Simulation summary

With r2SCAN, we obtain for NbCu3 [Pmmn] a reflectivity for light of wavelength 450 nm of 47 %, a reflectivity for light of wavelength 550 nm of 55 %, a reflectivity for light of wavelength 633 nm of 55 % and a reflectivity for light of wavelength 650 nm of 55 %.

With r2SCAN, we obtain for Y2Cu6Zn [P-3m1] a reflectivity for light of wavelength 450 nm of 54 %, a reflectivity for light of wavelength 550 nm of 64 %, a reflectivity for light of wavelength 633 nm of 71 % and a reflectivity for light of wavelength 650 nm of 73 %.

Calculations on Sr3Ag4In4 [Immm] with r2SCAN yield a reflectivity for light of wavelength 450 nm of 50 %, a reflectivity for light of wavelength 550 nm of 69 %, a reflectivity for light of wavelength 633 nm of 76 % and a reflectivity for light of wavelength 650 nm of 77 %.

With r2SCAN, we obtain for SrRh4Si3 [P4/mmm] a reflectivity for light of wavelength 450 nm of 48 %, a reflectivity for light of wavelength 550 nm of 52 %, a reflectivity for light of wavelength 633 nm of 54 % and a reflectivity for light of wavelength 650 nm of 53 %.